DFT results

transition-state theory on optB88-vdW//r2SCAN+rVV10 run on hydrogen-passivated Si0.5Ge0.5(100)-(2×1) surface with a single H on every dimer atom, reaction Si-H* + Ge2H6 → Si-GeH2(GeH3)* + H2, in-plane cell area 1.22 nm², pressure of the gas 10 Pa (remark: r2SCAN+rVV10 missed its lab check on sticking probabilities; one random arrangement of the alloy; with estimated vibrations) finished: log10 of the forward rate constant from the adsorbed state (s⁻¹) at 250 °C = -6.2
HSE06 on r2SCAN geometries run on amorphous In-Ga-Zn oxide (In:Ga:Zn = 2:1:1), In atom (bonded to 5 O; 3.44 Å from the defect) at interstitial H (charge -1; as H on metal; nearest metals In at 1.7 Å, Zn at 2.3 Å, Ga at 3.0 Å, In at 3.4 Å and In at 3.4 Å) (remark: such values missed their lab check, which had only other elements; a learned potential made the glass; usually not the lowest form at this charge) finished: quadrupole coupling constant C_Q of ¹¹⁵In = 192 MHz
r²SCAN run on hafnium(IV) oxide [P2_1/c, #14], baddeleyite, a < b < c, β = 100°, uniaxial tensile stress along [001] (remark: on a k-mesh that may miss the band edges) finished: calculated E_gap (tensile strain = 0%) = 4.55 eV, calculated E_gap (tensile strain = 1%) = 4.55 eV, calculated E_gap (tensile strain = 2.5%) = 4.61 eV, calculated E_gap (tensile strain = 5%) = 4.70 eV, calculated E_gap (tensile strain = 6.2%) = 4.66 eV, calculated E_gap (tensile strain = 7.2%) = 4.66 eV
scalar-relativistic Hartree-Fock run on pair of neutral Pd and Hg atoms in vacuum, for the lowest-energy unrestricted determinant found (remark: unlike r2SCAN's) finished: net number of unpaired electrons at 0.5 Å = 2, net number of unpaired electrons at 1.2 Å = 4, net number of unpaired electrons at 1.3 Å = 2, net number of unpaired electrons at 1.4 Å = 2
transition-state theory on optB88-vdW//r2SCAN+rVV10 run on monoclinic ZrO2(-111), hydroxylated (4.5 bridging OH per nm²), reaction O-H* + Ru(dmbd)(CO)3 → O-Ru(CO)3(dmbd·H)* (Ru(dmbd)(CO)3 = tricarbonyl(2,3-dimethylbutadiene)ruthenium), in-plane cell area 1.33 nm², pressure of the gas 10 Pa (remark: r2SCAN+rVV10 missed its lab check on sticking probabilities; a higher saddle may lie on the way; a lower path may exist; with estimated vibrations) finished: log10 of the forward rate constant from the adsorbed state (s⁻¹) at 250 °C = -3.3
r2SCAN on HSE06 geometries run on quartz (silicon(IV) oxide) [P3_221, #154], Al on the Si site next to F at an interstitial site, charge +1, spin 1/2, about C1 symmetry, nucleus: O with 2 Si at 1.59 to 1.63 Å, 2.62 Å from the atom with the most spin (remark: a lower, rearranged state exists; HSE06, which gave the structure, may spread the hole too far; in a test radical the isotropic part was over 25% off the all-electron value) finished: ¹⁷O isotropic hyperfine coupling constant = -1.84 MHz, anisotropic part b of the ¹⁷O hyperfine interaction (A∥ = a_iso + 2b) = -4.66 MHz
rev-vdW-DF2 run on Mo(N(CH3)2)4 adsorbed on Si-terminated hexagonal MoSi2(10-11) (remark: this method missed its lab check) finished: Ead (negative = bound) = -2.50 eV, E_form using solid Mo and CH4, NH3 and H2 gases as references = 6.70 eV
LDA run on rock salt GaN with Mg on 8.33% of the cation sites and Si on 8.33% of the cation sites, stress-free, one quasi-random Ga40Mg4Si4N48 cell (remark: not checked against measurements) finished: a-axis lattice parameter = 4.167 angstrom
r2SCAN+rVV10 run on a free-standing (-101) film of 8 cation layers cut from monoclinic (P21/c) Hf0.5Zr0.5O2, Hf and Zr in alternate planes, with 1 × (3 O replaced by 2 N) on each face per 35 Å² cell (remark: not checked against measurements) finished: cation-plane spacing d(1–2), numbered from the outermost plane, mean of top and bottom = 1.609 angstrom, cation-plane spacing d(2–3), numbered from the outermost plane, mean of top and bottom = 1.915 angstrom, cation-plane spacing d(3–4), numbered from the outermost plane, mean of top and bottom = 2.066 angstrom, cation-plane spacing d(4–5), numbered from the outermost plane, mean of top and bottom = 1.965 angstrom
rev-vdW-DF2 run on elementary step CH3NC(CH3)NCH* → CH2NC(CH3)NCH* + H* at the Al/Co-terminated (110) surface of CoAl finished: dTS(C-H), breaking bond = 1.52 angstrom, ν‡ (magnitude of the imaginary frequency, fixed slab) = 834 1/cm, net Bader charge on the adsorbate in the activated complex = -1.48 e, zero-point energy correction to the forward activation energy = -0.16 eV
r2SCAN+rVV10 run on AlN (10-10) surface, no adsorbates, in-plane supercell area: 0.93 nm2 finished: Ev of the slab's upper half relative to E_vac = -5.83 eV, E_LUMO − E_vac for the upper half of the slab = -2.68 eV
r²SCAN run on amorphous InGaZnO4 (cooled at 3 K/ps), Ga atom (bonded to 4 O; 3.68 Å from the defect) at an O vacancy holding two H (charge 0; as two H on metals; the missing O was bonded to 2 In, 1 Ga and 1 Zn; nearest metals Ga at 1.7 Å, Zn at 2.0 Å, In at 2.2 Å, In at 2.6 Å and Zn at 3.3 Å) (remark: such values missed their lab check; a learned potential made the glass) finished: ⁷¹Ga C_Q = -17.9 MHz, electric-field-gradient (EFG) asymmetry η = 0.19